First-principles data

[HSE06 hybrid DFT] (001)-oriented BiMgO3 surface (No. 14), O termination above O and 2 Bi, from the bulk band edges: electron affinity (EA) = 2.9 eV
[r2SCAN+rVV10] (001)-oriented AgInGa4Te8 surface (No. 5), a half layer of Te termination above Ga, Te and Te, from the bulk band edges: electron affinity (EA) = 4.3 eV
[HSE06 hybrid DFT] SrB2S4 (R-3), (01-15) surface, ending in half a plane of S over 2 S and B, from the bulk band edges: electron affinity (EA) = 3.2 eV
[r2SCAN meta-GGA] Sr2PtHfO6 (P21/c), (10-1) surface, ending in 2 O over O, from the bulk band edges: electron affinity (EA) = 3.2 eV
[HSE06 hybrid DFT] TlMnAs3S6 (P31c), (11-20) surface, ending in S over As, S, S (out of AsS), As and TlMnS, from the bulk band edges: electron affinity (EA) = 3.8 eV
[r2SCAN meta-GGA] (001)-oriented Sr3Zr2O7 surface (No. 139), O termination above Sr, from the bulk band edges: electron affinity (EA) = 0.7 eV
[HSE06 hybrid DFT] PbSnTe2 (R3m), (01-18) surface, ending in Te over Sn, from the bulk band edges: electron affinity (EA) = 4.1 eV
[HSE06 hybrid DFT] Gd2Ge2O7 (C2/m), (010) surface, ending in Gd over 2 O, from the bulk band edges: electron affinity (EA) = 0.7 eV
[HSE06 hybrid DFT] ZnNiO2 (R-3m), (10-14) surface, ending in ZnNiO2 over ZnNiO2, from the bulk band edges: electron affinity (EA) = 2.3 eV
[r2SCAN meta-GGA] Nd2NCl3 (Pbcn), (110) surface, ending in half a plane of Cl over Cl, from the bulk band edges (remark: 4f levels left out): electron affinity (EA) = 2.6 eV
[HSE06 hybrid DFT] CdGeAsP (I212121), (001) surface, ending in half a plane of As over CdGe, from the bulk band edges: electron affinity (EA) = 4.4 eV
[r2SCAN meta-GGA] (001)-oriented BeZnSi2As4 surface (No. 82), a half layer of ZnSi termination above 2 As, from the bulk band edges: electron affinity (EA) = 3.3 eV